First-principles data

Crystal; Symmetry; System; Functional; Remark; Result
In3Al3Sb2As4; P3m1, #156; -; MACE-MPA-0 (machine-learned potential); -; V/N 28.6 Å³/atom
Ag7Zr6F31; R-3, #148; -; GW (G0W0 from r2SCAN); -; computed VBM–CBM gap 5.84 eV
VMnCoPt; Pmmm, #47; -; PBEsol; "doubtful; without LO-TO splitting"; top zone-centre optical mode 260 cm^-1
Ni2Cu4Al; R3m, #160; -; PBEsol; -; V/N 11.5 Å³/atom
Sn2Pb3Si3; Amm2, #38; -; revTPSS; -; V/N 31.5 Å³/atom
C14H12N2S4; P-1, #2; -; HSE06+D3(BJ); -; computed VBM–CBM gap 1.60 eV
MgNi2TaO6; R3, #146; -; HSE06; -; magnetization M 0.30 μ_B/atom
Ni5Si; Pmmn, #59; AFM, alternating (100) planes; MS-PBEl; -; magnetization M 0.00 μ_B/atom